| compound | space group | system | method | bond distance r_Ta–N (bond with the largest elongation, mean linear strain 10%) [Å] |
|---|---|---|---|---|
| TaN | No. 187 | WC-type structure, in hydrostatic tension | DFT (r2SCAN) | 2.445 |